With r²SCAN, we obtain for a (0 0 1)-oriented surface of Ti (space group Fm-3m, cubic) (16.2 Å thick layer) a density of states within about 0.2 eV of the Fermi level of 1.796 states/eV per atom.

With CHGNet 0.3.0 (machine-learned potential), we obtain for the (100) surface of VNbO4 (space group P-421m) (7.0 Å film) a surface energy of 0.66 J/m2.